Computed values

At the HSE06 level, C-site P complexed with H in the vicinity of the interface between SiO$_2$ and basal-plane 4H-SiC (3.8 Å into the 4H-SiC from its (0001) silicon-face interface with SiO$_2$ (interface 1)) (remark: one site in one model; the passivant doesn't stay bonded at the defect; not checked against measurements) shows a binding energy (positive if bound) relative to interstitial H 7.0 Å into the 4H-SiC (Fermi level at the VBM of 4H-SiC) of -0.27 eV, a binding energy (positive if bound) relative to interstitial H 7.0 Å into the 4H-SiC (Fermi level at mid-gap of 4H-SiC) of 0.18 eV and a binding energy (positive if bound) relative to interstitial H 7.0 Å into the 4H-SiC (Fermi level at the CBM of 4H-SiC) of 0.63 eV.